DFT results

α-cristobalite SiO2(101) terminated by 4.9 non-geminal single silanol groups per nm², reaction O-ZnMe* + H → O-Zn* + CH4 (ligand's removal by a hydrogen atom; following O-H* + ZnMe2 → O-ZnMe* + CH4; the grafted Zn is bonded to one O of the surface), slab model with a 1.63 nm² lateral cell
functional: transition-state theory on ωB97M-V//r2SCAN+rVV10
remark: not checked against measurements
log10 r (r in s⁻¹ per free site), from the gas phase at 1 Torr and 100 °C: -5.0
log10 r (r in s⁻¹ per free site), from the gas phase at 1 Torr and 200 °C: -2.8
log10 r (r in s⁻¹ per free site), from the gas phase at 1 Torr and 300 °C: -1.5
log10 r (r in s⁻¹ per free site), from the gas phase at 1 Torr and 400 °C: -0.5

bare m-WO3(001), reaction AlMe3 → AlMe2* + Me* (dissociative adsorption), slab model with a 1.08 nm² lateral cell
functional: transition-state theory on HSE06-D3(BJ)//r2SCAN+rVV10
remark: r2SCAN+rVV10 missed its lab check on barriers
log10 r (r in s⁻¹ per free site), from the gas phase at 1 Torr and 200 °C: 1.5
log10 r (r in s⁻¹ per free site), from the gas phase at 1 Torr and 300 °C: 1.0
log10 r (r in s⁻¹ per free site), from the gas phase at 1 Torr and 400 °C: 0.7

clean Ge(001) 2×1, reaction B(CH3)3(g) → B(CH3)2* + CH3* (dissociative adsorption; the two halves go to the two atoms of one dimer) at whichever two nearby dimer atoms give the lowest path (bare Ge and bare Ge), slab model with a 2.56 nm² lateral cell
functional: transition-state theory on rev-vdW-DF2//r2SCAN+rVV10
remark: r2SCAN+rVV10 missed its lab check on barriers
log10 r (r in s⁻¹ per free site), from the gas phase at 1 Torr and 300 °C: -2.4
log10 r (r in s⁻¹ per free site), from the gas phase at 1 Torr and 400 °C: -2.0
log10 r (r in s⁻¹ per free site), from the gas phase at 1 Torr and 500 °C: -1.7
log₁₀ of the first-order rate constant for reaction from the adsorbed state, in s⁻¹, at 300 °C: 6.2
log₁₀ of the first-order rate constant for reaction from the adsorbed state, in s⁻¹, at 400 °C: 7.1
log₁₀ of the first-order rate constant for reaction from the adsorbed state, in s⁻¹, at 500 °C: 7.8

H-terminated Si(110) (one H per surface Si atom), etch step Cl2(g) → Cl (on the site's neighbour Si) + Cl (on the site's own Si), with the surface's Si-Si parted (the first reaction of Cl2 near the Si-Si back bond of (*Si)(*SiH)2SiH), simulation box with 1.25 nm² in-plane area
functional: transition-state theory on RPBE//r2SCAN+rVV10
remark: r2SCAN+rVV10 missed its lab check on barriers; another bond may react more easily
log₁₀ of the barrier-crossing rate (s⁻¹ per free site) from the gas phase at 25 °C and 1 Torr: -9.4
log₁₀ of the barrier-crossing rate (s⁻¹ per free site) from the gas phase at 250 °C and 1 Torr: -4.1
log₁₀ of the barrier-crossing rate (s⁻¹ per free site) from the gas phase at 600 °C and 1 Torr: -1.2

clean GaAs(111)A-2×2, reaction H2S(g) → SH* + H* (dissociative adsorption; SH goes to the Ga atom and H to the As atom) at two bonded surface atoms (bare Ga and bare As), 1.66 nm² cell
functional: transition-state theory on HSE06-D3(BJ)//r2SCAN+rVV10
remark: r2SCAN+rVV10 missed its lab check on barriers
log10 r (r in s⁻¹ per free site), from the gas phase at 1 Torr and 400 °C: 0.7
log10 r (r in s⁻¹ per free site), from the gas phase at 1 Torr and 550 °C: 1.1
log10 r (r in s⁻¹ per free site), from the gas phase at 1 Torr and 700 °C: 1.3
log₁₀ of the first-order rate constant for reaction from the adsorbed state, in s⁻¹, at 400 °C: 7.1
log₁₀ of the first-order rate constant for reaction from the adsorbed state, in s⁻¹, at 550 °C: 7.9
log₁₀ of the first-order rate constant for reaction from the adsorbed state, in s⁻¹, at 700 °C: 8.5

amorphous Si2N2O with 1.7 NH2, 3.4 OH and 3.4 NH per nm², reaction NH2* + N2H4 → NHNH2* + NH3 (surface group's replacement), simulation box cross-sectional area: 1.18 nm2
functional: transition-state theory on rev-vdW-DF2//r2SCAN+rVV10
remark: not checked against measurements; its edge-sharing tetrahedra may be unusually reactive; one patch of a glass that a learned potential made
log10 of the barrier-crossing rate in s⁻¹ per vacant site from the gas phase at 100 °C and 1 Torr: -5.7
log10 of the barrier-crossing rate in s⁻¹ per vacant site from the gas phase at 200 °C and 1 Torr: -4.4
log10 of the barrier-crossing rate in s⁻¹ per vacant site from the gas phase at 300 °C and 1 Torr: -3.6
log10 of the barrier-crossing rate in s⁻¹ per vacant site from the gas phase at 400 °C and 1 Torr: -3.0
log10 of the first-order rate constant in s⁻¹ for barrier crossing from the adsorbed state at 100 °C: -4.9
log10 of the first-order rate constant in s⁻¹ for barrier crossing from the adsorbed state at 200 °C: -1.3

bare Cu(100), reaction H2 → H* + H* (dissociative adsorption), 1.01 nm² cell
functional: transition-state theory on r2SCAN+rVV10
remark: this method missed its lab check on barriers
log10 r (r in s⁻¹ per free site), from the gas phase at 1 Torr and 100 °C: 1.7
log10 r (r in s⁻¹ per free site), from the gas phase at 1 Torr and 200 °C: 2.2
log10 r (r in s⁻¹ per free site), from the gas phase at 1 Torr and 300 °C: 2.5
log10 r (r in s⁻¹ per free site), from the gas phase at 1 Torr and 400 °C: 2.8

clean InN(10-10) surface, reaction CBr4(g) → CBr3* + Br* (dissociative adsorption; CBr3 goes to the In atom and Br to the N atom) at two bonded surface atoms (bare In and bare N), slab model with a 1.61 nm² lateral cell
functional: transition-state theory on RPBE//r2SCAN+rVV10
remark: r2SCAN+rVV10 missed its lab check on barriers
log10 r (r in s⁻¹ per free site), from the gas phase at 1 Torr and 400 °C: -3.2
log10 r (r in s⁻¹ per free site), from the gas phase at 1 Torr and 550 °C: -2.3
log10 r (r in s⁻¹ per free site), from the gas phase at 1 Torr and 700 °C: -1.7

hydroxylated anatase-phase TiO2 (001), terminal OH site density 4.7 per nm², reaction OH* + H2S → SH* + H2O (surface group's replacement), slab model with a 1.28 nm² lateral cell
functional: transition-state theory on ωB97M-V//r2SCAN+rVV10
remark: not checked against measurements; the products lie above the transition state
log10 r (r in s⁻¹ per free site), from the gas phase at 1 Torr and 100 °C: -4.4
log10 r (r in s⁻¹ per free site), from the gas phase at 1 Torr and 200 °C: -3.1
log10 r (r in s⁻¹ per free site), from the gas phase at 1 Torr and 300 °C: -2.1
log10 r (r in s⁻¹ per free site), from the gas phase at 1 Torr and 400 °C: -1.5
log₁₀ of the first-order rate constant for reaction from the adsorbed state, in s⁻¹, at 100 °C: 1.3
log₁₀ of the first-order rate constant for reaction from the adsorbed state, in s⁻¹, at 200 °C: 3.6

Cl/NH-terminated β-Si3N4(0001) (6.0 Cl/nm², 6.0 NH/nm²), etch step (*N)2(*NH)SiCl + HF(g) → (*N)(*NH)SiClF + *NH (HF breaking the Si-N back bond (to *N)), simulation box with 1.50 nm² in-plane area
functional: transition-state theory on RPBE//r2SCAN+rVV10
remark: r2SCAN+rVV10 missed its lab check on barriers; a higher saddle may lie on the way
log₁₀ of the barrier-crossing rate (s⁻¹ per free site) from the gas phase at 25 °C and 1 Torr: -33.3
log₁₀ of the barrier-crossing rate (s⁻¹ per free site) from the gas phase at 250 °C and 1 Torr: -18.0
log₁₀ of the barrier-crossing rate (s⁻¹ per free site) from the gas phase at 600 °C and 1 Torr: -9.9

fluorinated rutile SnO2(110) (9.3 F/nm²), ligand transfer F* + TiCl4 → Cl* + TiFCl3, which hands Cl to a top Sn atom (originally bonded to 5 O and 1 F), periodic surface cell, 1.29 nm² in area
functional: transition-state theory on HSE06-D3(BJ)//r2SCAN+rVV10
remark: r2SCAN+rVV10 missed its lab check on barriers; a higher saddle may lie on the way; sensitive to the slab's thickness
log10 r (r in s⁻¹ per free site) from the gas phase at 1 Torr, 150 °C: 1.3
log10 r (r in s⁻¹ per free site) from the gas phase at 1 Torr, 250 °C: 1.2
log10 r (r in s⁻¹ per free site) from the gas phase at 1 Torr, 350 °C: 1.1
log10 of the first-order rate constant in s⁻¹ for reaction of the adsorbed reactant at 150 °C: 7.0
log10 of the first-order rate constant in s⁻¹ for reaction of the adsorbed reactant at 250 °C: 7.9
log10 of the first-order rate constant in s⁻¹ for reaction of the adsorbed reactant at 350 °C: 8.6

clean Ge(001) 2×1, reaction SiH2Cl2(g) → SiHCl2* + H* (dissociative adsorption; SiHCl2 goes to the Ge atom and H to the Ga atom) at the two atoms of one dimer (bare Ge and bare Ga), slab model with a 2.56 nm² lateral cell
functional: transition-state theory on RPBE//r2SCAN+rVV10
remark: r2SCAN+rVV10 missed its lab check on barriers; a lower path may exist
log10 r (r in s⁻¹ per free site), from the gas phase at 1 Torr and 300 °C: -6.7
log10 r (r in s⁻¹ per free site), from the gas phase at 1 Torr and 400 °C: -5.5
log10 r (r in s⁻¹ per free site), from the gas phase at 1 Torr and 500 °C: -4.6

(111) surface of β-PbF2, ligand transfer F* + SiHCl(CH3)2 → Cl* + SiHF(CH3)2, which hands Cl to a top Pb atom (originally bonded to 7 F), periodic surface cell, 1.35 nm² in area
functional: transition-state theory on HSE06-D3(BJ)//r2SCAN+rVV10
remark: r2SCAN+rVV10 missed its lab check on barriers
log10 r (r in s⁻¹ per free site) from the gas phase at 1 Torr, 150 °C: 1.0
log10 r (r in s⁻¹ per free site) from the gas phase at 1 Torr, 250 °C: 0.8
log10 r (r in s⁻¹ per free site) from the gas phase at 1 Torr, 350 °C: 0.8
log10 of the first-order rate constant in s⁻¹ for reaction of the adsorbed reactant at 150 °C: 7.0
log10 of the first-order rate constant in s⁻¹ for reaction of the adsorbed reactant at 250 °C: 7.8
log10 of the first-order rate constant in s⁻¹ for reaction of the adsorbed reactant at 350 °C: 8.4

otherwise clean (110)-oriented AlAs surface, reaction H2(g) + CH3* → H* + CH4(g) (exchange with a surface group; the molecule's H atom bonds to the surface group's C atom, and the rest of the molecule stays on the surface) at a surface Al atom, H on an adjacent As, 1.36 nm² surface cell
functional: transition-state theory on ωB97M-V//r2SCAN+rVV10
remark: not checked against measurements
log10 r (r in s⁻¹ per free site), from the gas phase at 1 Torr and 400 °C: -6.3
log10 r (r in s⁻¹ per free site), from the gas phase at 1 Torr and 550 °C: -4.5
log10 r (r in s⁻¹ per free site), from the gas phase at 1 Torr and 700 °C: -3.3

hydroxylated α-Al2O3(0001), with 15.3 bridging OH per nm², reaction O-AlMeCl* + O3 → O-AlCl(CH2-OOOH)* (oxidant's insertion; following O-H* + AlMe2Cl → O-AlMeCl* + CH4; the grafted Al is bonded to one O and two OH of the surface), 1.37 nm² cell
functional: transition-state theory on RPBE//r2SCAN+rVV10
remark: not checked against measurements; a barrierless path may exist; one determinant describes ozone poorly
log10 r (r in s⁻¹ per free site), from the gas phase at 1 Torr and 100 °C: -6.3
log10 r (r in s⁻¹ per free site), from the gas phase at 1 Torr and 200 °C: -4.6
log10 r (r in s⁻¹ per free site), from the gas phase at 1 Torr and 300 °C: -3.5
log10 r (r in s⁻¹ per free site), from the gas phase at 1 Torr and 400 °C: -2.6

otherwise clean GaN(10-10), with one Mg atom in the nearest like top site that isn't bonded to the site, reaction NH3(g) + CH3* → NH2* + CH4(g) (exchange with a surface group; the molecule's H atom bonds to the surface group's C atom, and the rest of the molecule stays on the surface) at a surface Ga atom, a neighbouring N bears H, 1.32 nm² cell
functional: transition-state theory on rev-vdW-DF2//r2SCAN+rVV10
remark: not checked against measurements
log10 r (r in s⁻¹ per free site), from the gas phase at 1 Torr and 700 °C: 1.6
log10 r (r in s⁻¹ per free site), from the gas phase at 1 Torr and 900 °C: 1.8
log10 r (r in s⁻¹ per free site), from the gas phase at 1 Torr and 1100 °C: 1.9
log₁₀ of the first-order rate constant for reaction from the adsorbed state, in s⁻¹, at 700 °C: 5.8
log₁₀ of the first-order rate constant for reaction from the adsorbed state, in s⁻¹, at 900 °C: 7.0
log₁₀ of the first-order rate constant for reaction from the adsorbed state, in s⁻¹, at 1100 °C: 7.9